crystal  system  functional  remark  electric quadrupole coupling constant C_Q of the O-17 nucleus [MHz]
amorphous InGaZnO$_4$ cooled from the melt at 3 K/ps  O atom (bonded to 1 In, 1 Ga and 2 Zn at 1.88 to 2.29 Å), defect-free, quenched sample 3  HSE06 on r2SCAN geometries  such values missed their lab check; a learned potential made the glass  3.81